First-principles data

Task: estimate the r2SCAN meta-GGA result for SrPdAuSn$_2$ (P4/nmm, No. 129).
Answer: colour CIELAB (L*) 85, colour CIELAB (a*) -3, colour CIELAB (b*) 11 and colour CIELAB (C*) 12